Formula & Space group & System & Method & Remark & Result \\
\hline
the gas-phase dissociative ionization e⁻ + WF3 → WF2 + F⁺ + 2 e⁻ & - & - & PBE0-D3(BJ)//ωB97X-D3(BJ) & not checked against measurements; a ground state's spin is unsure & reaction threshold energy from thermochemistry at 0 K 22.85 eV \\
monoclinic InGaZnO$_4$ & P2/m & aluminum-for-gallium substitution next to interstitial oxygen, Ga and Zn ordered in rows, charge +1, spin 1/2, about Cs symmetry, nucleus: Ga with 5 O at 1.89 to 2.06 Å, 4.28 Å from the atom with the most spin & r²SCAN on HSE06 geometries & the isotropic part lacks core polarization; in a test radical the isotropic part was over 25% off the all-electron value & A$_{iso}$(⁶⁹Ga) -2.55 MHz; b(⁶⁹Ga) (axial hf term, A∥ = a + 2b) 0.14 MHz \\
interstitial H atom in the vicinity of the a-Al$_2$O$_3$/a-In$_3$GaZn$_2$O$_8$ interface & - & 0.5 Å from interface 1 in a-In$_3$GaZn$_2$O$_8$, bonded to 1 O for q = +1 and to 1 In + 1 Zn for q = -1 & TASK & one site in one model; one charge is only metastable; its depth differs with its charge; the same calculation in HSE06 missed its lab check & E(+1/0) − E$_V$, with E$_V$ of amorphous In$_3$GaZn$_2$O$_8$ 4.43 eV \\
a stack of HfO2/SiO2 on Si(001) (model 2) & - & interface 4, the lower (001) face of Si against SiO2 & HISS & one small model of the interface; the same calculation in HSE06 missed its lab check & valence band offset of silicon with amorphous SiO$_2$, as VBM of silicon minus VBM of the amorphous SiO$_2$ 4.21 eV; conduction band offset, E$_C$(a-SiO$_2$) − E$_C$(Si) 2.92 eV \\
amorphous oxide with a metal composition of In:Ga:Zn = 2:1:1 & - & In atom (with a share of the trapped electrons; neighbours O at 2.12, 2.12, 2.13 and 2.58 Å; nearest metal In at 2.73 Å; 4.97 Å from the defect) at interstitial H (charge -1; as a hydroxyl; nearest metals In at 2.7 Å, In at 2.8 Å, In at 2.9 Å, Ga at 2.9 Å and Ga at 2.9 Å) & LAK ΔSCF on r²SCAN geometries & not checked against measurements; a learned potential made the glass; metals trap two of the electrons, and in HSE06 such forms are almost never as stable as charge +1; includes a lasting rearrangement of the glass; without the cell's charged background, about 0.2 eV higher per unit of positive charge & ΔE$_B$(In 3d) with respect to the pristine-film In average -0.41 eV \\
cubic GaP & - & sodium-for-gallium substitution, μ$_i$ = μ$_i$(pure element) for every species & r²SCAN with HSE06 band edges & not checked against measurements & energy of defect formation with the Fermi level at the gap centre 2.46 eV; most stable charge state with the Fermi level at midgap -2 e \\
a-Al$_2$O$_3$ surface at a coverage of 7.2 F nm⁻² & - & etch step *AlF2 + HF(g) → *AlF2-F + H (on 1 O) (HF splitting its H-F bond), Al site with initial bonds d(Al–F) = 1.65 and 1.72 Å, d(Al–O) = 1.79 and 1.82 Å, A$_{cell}$ = 1.11 nm² & transition-state theory on rev-vdW-DF2//r²SCAN+rVV10 & not checked against measurements; a higher saddle may lie on the way; a lower path may exist; one patch of a glass that a learned potential made; one site of one small amorphous model; the surface is metastable, as it has a lower form & log₁₀[r(1 Torr, 250 °C)/s⁻¹] for reaction from the gas phase (r per free site) 2.1; log₁₀[r(1 Torr, 600 °C)/s⁻¹] for reaction from the gas phase (r per free site) 2.2; log base 10 of the per-second reaction rate constant of the adsorbed species at 25 °C -2.8; log base 10 of the per-second reaction rate constant of the adsorbed species at 250 °C 3.9; log base 10 of the per-second reaction rate constant of the adsorbed species at 600 °C 7.4 \\
HfO2 on GaAs(110) & - & model's only As atom bonded to three Ga and two Hf in the GaAs in a stack & PBEsol on HSE06 geometries & atoms' shifts narrowly missed their lab check; one small model of the interface & initial-state As 3d binding-energy shift (relative to the mean line inside the GaAs) -0.27 eV \\
atomic Cl on GaN(0001) with NH$_2$ on 75% and NH$_3$ on 25% of the top Ga atoms & - & surface coverage 0.95 /nm² & r²SCAN+rVV10 & the slab has an unscreened polarization field & net Bader charge of the adsorbate -0.49 e; change in vacuum level on adsorption 0.97 eV; adsorbate spin magnetic moment from Hirshfeld partitioning (absolute value) 0.43 μB \\
Cu self-adatom at a close-packed step on Cu(100) & - & - & transition-state theory on RPBE with r²SCAN+rVV10's prefactor & the same calculation in r2SCAN+rVV10 missed its lab check on barriers & hopping rate per path along the step edge, at its foot, at 25 °C 2e+07 s⁻¹; hopping rate per path along the step edge, at its foot, at 100 °C 2.3e+08 s⁻¹; hopping rate per path along the step edge, at its foot, at 250 °C 3.8e+09 s⁻¹; hopping rate per path along the step edge, at its foot, at 400 °C 1.8e+10 s⁻¹ \\
the (1 1 -2 12)[1-100] symmetric tilt grain boundary in hcp Ru & - & - & PBEsol & not checked against measurements & separation energy 4.64 J/m2 \\
CHC(O)CHC(C)O* → CC(O)CHC(C)O* + H* on Mo(111) & - & - & non-spin-polarized r²SCAN+rVV10//rev-vdW-DF2 & the same calculation in rev-vdW-DF2 missed its lab check; these minima needn't be the lowest & intrinsic forward barrier from the minimum immediately before the transition state 0.018 eV; reverse barrier from the local minimum just after the transition state 0.889 eV \\
Ca-substituted m-phase ZrO$_2$ (P21/c) with a Ca cation fraction of 3.12% and a compensating O-vacancy fraction of 1.56% & - & in-plane lattice fixed to the polar phase's (001) plane at +3% biaxial strain, most stable orientation of this phase, one Zr$_{31}$CaO$_{63}$ special quasirandom structure & LDA & not checked against measurements & total energy difference with respect to the Pca2_1 ferroelectric film -100.0 meV per formula unit \\
reaction Ir(MeCp)(cod)* + O* → Ir(cod)* + cyclo[C(CH3)(O)CHCHCHCH]* on Ir(211) & - & cod: 1,5-cyclooctadiene & rev-vdW-DF2 & this method missed its lab check; the saddle is only one stage's, and another may be higher; a much lower path may exist; DFT didn't follow the whole path & energy barrier measured from the isolated adsorbed reactants 2.82 eV \\
InAs (F-43m) with Be on 3.7% of the In sites (6.6×10²⁰ cm⁻³) & - & periodic array of neutral dopants, at the undoped r2SCAN+rVV10 lattice, no spin-orbit coupling & LAK on r²SCAN geometries & not checked against measurements & dopant scattering strength for holes 0.28 eV from the band edge at scattering vector 0.60 Å⁻¹, as rms matrix element times cell volume 5 eV Å³ \\
gaseous TiCp2Me2 & - & name: bis(cyclopentadienyl)dimethyltitanium & B2GP-PLYP-D3(BJ)//ωB97X-D3(BJ) & not checked against measurements & IE_v 8.24 eV; adiabatic ionization potential 7.51 eV; vertical first electron affinity 0.07 eV; EA (adiabatic) 0.44 eV; anion vertical detachment energy 0.46 eV \\
CHOH adsorbed on the Co/Si-terminated CoSi(100) surface & - & - & optB88-vdW//rev-vdW-DF2 & the same calculation in rev-vdW-DF2 missed its lab check & formation energy relative to CH$_4$(g), H$_2$O(g) and H$_2$(g) 1.42 eV \\
amorphous Ga-Zn-O with Ga:Zn = 2:1 & - & Ga atom (bonded to 4 O at 1.82 to 1.93 Å), sample 1, generated by quenching, no defect introduced & r2SCAN & such values missed their lab check; a learned potential made the glass; the sign means little, as η is near 1 & ⁷¹Ga quadrupolar coupling constant C_Q 22.5 MHz; electric field gradient asymmetry parameter 0.92 \\
SiO$_2$ (nitrided) on SiC (4H polytype, polar planes) & - & Si atom (bonded to 3 C at 2.00 to 2.02 Å; 0.0 Å from the defect's centre; 0.5 Å into the 4H-SiC from the interface at the Si face (0001) of 4H-SiC) at a Si dangling bond (backed by three C) (charge -1; 0.5 Å into the 4H-SiC from the interface at the Si face (0001) of 4H-SiC) in a stack & HSE06 ΔSCF & atoms' shifts narrowly missed their lab check; one small model of the interface; the frozen core made Si's shifts 12% too large in test molecules & ΔBE(Si 2p) vs. the interior average of defect-free 4H-SiC -2.12 eV \\
Rh & Fm-3m & Zr on Rh's site at the 1/2⟨110⟩ 60° dislocation, Burgers vector 1/2⟨110⟩, line along ⟨110⟩, glide plane (111), one defect per 8.0 Å of line & PBEsol & the same calculation in r2SCAN missed its lab check in other metals & binding energy to the dislocation (positive = attractive) 0.78 eV \\
wurtzite BeO & - & beryllium–oxygen divacancy, charge -2, atom: O with 3 Be at 1.54 to 1.55 Å, 1.8 Å from the defect & HSE06 ΔSCF on r²SCAN geometries & such values missed their lab check & O 1s binding energy shift with respect to the pristine bulk -2.79 eV \\
cubic IrAl & Pm$\bar{3}$m & 1/2[1$\bar{1}$1](110) slip, ε$_∥$ = −2% (biaxial, in-plane, tension positive) & LDA on r²SCAN geometries & not checked against measurements; the energy rises all the way to the end & unstable stacking energy, atoms relaxed only perpendicular to the fault plane 1223 mJ/m² \\
gas-phase reaction SbH2(NEtMe) → SbH2(NHMe) + C2H4 & - & - & CCSD(T)//PBE0-D3(BJ) & not checked against measurements & reaction enthalpy ΔH$_r$ at T = 298 K 74.6 kJ mol⁻¹ \\
layer of adsorbed CHC on silicon-terminated NbSi$_2$ (10$\bar{1}$2) & - & 1.53 nm² of surface per periodic cell & rev-vdW-DF2 & not checked against measurements; the surface itself rearranges; at best metastable in rev-vdW-DF2; lies above a mixture of thinner and denser layers in rev-vdW-DF2 & mean reaction energy per adsorbate for forming the adlayer from CH$_4$(g) and H$_2$(g), at 11.7 nm⁻² 3.42 eV \\